{"compound": "hexagonal La2O3", "system": "vacancy on the oxygen sublattice (V_O), lowest-energy configuration for each charge state", "method": "r2SCAN", "remark": "not checked against measurements", "lowest principal value of the defect elastic dipole, q = +2, Fermi energy at the valence-band maximum (expansion positive) [eV]": -0.5, "elastic dipole P_mid (intermediate eigenvalue, positive for outward expansion of the crystal), charge +2, EF = VBM [eV]": -0.5, "largest elastic dipole eigenvalue at charge +2, Fermi energy at the valence-band maximum (positive if the lattice expands) [eV]": 4.3}
{"compound": "α-quartz SiO2", "system": "technetium-for-silicon substitution (Tc_Si), lowest-energy configuration for each charge state", "method": "DD-r²SCAN", "remark": "the supercell may bias an open shell's anisotropy; not checked against measurements", "lowest principal value of the defect elastic dipole, q = -1, Fermi energy at the valence-band maximum (expansion positive) [eV]": 2.0, "elastic dipole P_mid (intermediate eigenvalue, positive for outward expansion of the crystal), charge -1, EF = VBM [eV]": 6.4, "largest elastic dipole eigenvalue at charge -1, Fermi energy at the valence-band maximum (positive if the lattice expands) [eV]": 14.0}
{"compound": "wurtzite AlN", "space_group": "P63mc", "system": "C on N's site next to Li on Al's site, in its lowest form at each charge", "method": "r2SCAN", "remark": "the pair may not be bound; not checked against measurements", "lowest principal value of the defect elastic dipole, q = -3, Fermi energy at the valence-band maximum (expansion positive) [eV]": -11.5, "elastic dipole P_mid (intermediate eigenvalue, positive for outward expansion of the crystal), charge -3, EF = VBM [eV]": 27.1, "largest elastic dipole eigenvalue at charge -3, Fermi energy at the valence-band maximum (positive if the lattice expands) [eV]": 27.1}
{"compound": "baddeleyite (ZrO2)", "system": "hydrogen-magnesium pair (H_i–Mg_Zr), lowest-energy configuration for each charge state", "method": "r2SCAN", "remark": "the pair may not be bound; not checked against measurements", "lowest principal value of the defect elastic dipole, q = -3, Fermi energy at the valence-band maximum (expansion positive) [eV]": -1.8, "elastic dipole P_mid (intermediate eigenvalue, positive for outward expansion of the crystal), charge -3, EF = VBM [eV]": 3.4, "largest elastic dipole eigenvalue at charge -3, Fermi energy at the valence-band maximum (positive if the lattice expands) [eV]": 16.9}
{"compound": "bixbyite In2O3", "system": "technetium-for-indium substitution (Tc_In), lowest-energy configuration for each charge state", "method": "DD-r²SCAN", "remark": "the supercell may bias an open shell's anisotropy; not checked against measurements", "lowest principal value of the defect elastic dipole, q = +2, Fermi energy at the valence-band maximum (expansion positive) [eV]": -4.7, "elastic dipole P_mid (intermediate eigenvalue, positive for outward expansion of the crystal), charge +2, EF = VBM [eV]": -4.2, "largest elastic dipole eigenvalue at charge +2, Fermi energy at the valence-band maximum (positive if the lattice expands) [eV]": -3.9}
{"compound": "4H-SiC", "space_group": "P63mc", "system": "interstitial Fe, in its lowest form at each charge", "method": "HSE06", "remark": "not checked against measurements", "lowest principal value of the defect elastic dipole, q = +1, Fermi energy at the valence-band maximum (expansion positive) [eV]": 8.2, "elastic dipole P_mid (intermediate eigenvalue, positive for outward expansion of the crystal), charge +1, EF = VBM [eV]": 16.0, "largest elastic dipole eigenvalue at charge +1, Fermi energy at the valence-band maximum (positive if the lattice expands) [eV]": 16.0}
{"compound": "MgO", "space_group": "Fm-3m", "system": "F on O's site next to a vacancy of Mg, in its lowest form at each charge", "method": "r2SCAN", "remark": "not checked against measurements", "lowest principal value of the defect elastic dipole, q = -1, Fermi energy at the valence-band maximum (expansion positive) [eV]": 0.9, "elastic dipole P_mid (intermediate eigenvalue, positive for outward expansion of the crystal), charge -1, EF = VBM [eV]": 3.1, "largest elastic dipole eigenvalue at charge -1, Fermi energy at the valence-band maximum (positive if the lattice expands) [eV]": 3.1}
{"compound": "θ-Al2O3", "space_group": "C2/m", "system": "Mg on Al's site, in its lowest form at each charge", "method": "HSE06", "remark": "the supercell may bias an open shell's anisotropy; not checked against measurements", "lowest principal value of the defect elastic dipole, q = +1, Fermi energy at the valence-band maximum (expansion positive) [eV]": 4.8, "elastic dipole P_mid (intermediate eigenvalue, positive for outward expansion of the crystal), charge +1, EF = VBM [eV]": 11.0, "largest elastic dipole eigenvalue at charge +1, Fermi energy at the valence-band maximum (positive if the lattice expands) [eV]": 13.0}